| crystal | space group | case | theory | remark | surface energy γ [J m-2] |
|---|---|---|---|---|---|
| orthorhombic Bi2O2S(010) slab | No. 58 | - | r²SCAN+rVV10 | may be polar | 1.55 |
| Mn3Fe | Pmmm | (110) surface | DFT (r2SCAN) | - | 1.77 |
| Ag2CdZn3Ga2S8 | P-4 | (102) surface | r²SCAN+rVV10 | - | 0.64 |
| tetragonal In2S3(110) slab | No. 109 | - | r²SCAN+rVV10 | perhaps lowered by a distortion | 0.55 |
| orthorhombic DyV2Fe10(110) slab | No. 71 | - | DFT (r2SCAN) | - | 2.30 |
| rhombohedral Sr2AsCl(0001) slab | No. 166 | - | r²SCAN+rVV10 | may be polar | 0.78 |
| rhombohedral Na3HgBi(20-25) slab | No. 160 | - | r²SCAN+rVV10 | - | 0.41 |
| cubic Sc2MnH6(111) slab | No. 225 | - | DFT (r2SCAN) | - | 1.03 |
| Sc2Zr5O13 | R3 | (0001) surface | DFT (r2SCAN) | - | 1.10 |
| tetragonal Fe2CoAl(111) slab | No. 129 | - | DFT (r2SCAN) | - | 2.48 |
| ZrTi3N4 | Cmmm | (010) surface | DFT (r2SCAN) | - | 1.49 |
| rhombohedral ScAsO3(01-11) slab | No. 160 | - | DFT (r2SCAN) | - | 0.94 |
| Hf6C | P-31m | (2-1-11) surface | DFT (r2SCAN) | - | 2.01 |
| TiW2Re | F-43m | (111) surface | DFT (r2SCAN) | - | 3.51 |
| cubic OsGe(221) slab | No. 198 | - | DFT (r2SCAN) | may be polar | 1.83 |
| L-Mg2NF(101) slab | - | - | r²SCAN+rVV10 | - | 1.21 |
| tetragonal GdYV2O8(100) slab | No. 119 | - | r²SCAN+U | - | 0.63 |
| trigonal Cs2PtF6(01-12) slab | No. 164 | - | r²SCAN+rVV10 | - | 0.27 |
| monoclinic Sm2MgPtO6(11-3) slab | No. 14 | - | DFT (r2SCAN) | - | 1.70 |
| orthorhombic Nb3Rh7(131) slab | No. 65 | - | DFT (r2SCAN) | - | 2.60 |
| cubic BaSrZrSnO6(110) slab | No. 216 | - | DFT (r2SCAN) | - | 1.39 |
| rhombohedral Y2N(0001) slab | No. 166 | - | r²SCAN+rVV10 | - | 1.23 |
| orthorhombic BaZn2O3(011) slab | No. 71 | - | DFT (r2SCAN) | - | 0.81 |
| MgTa2O6 | Pbcn | (010) surface | DFT (r2SCAN) | - | 1.26 |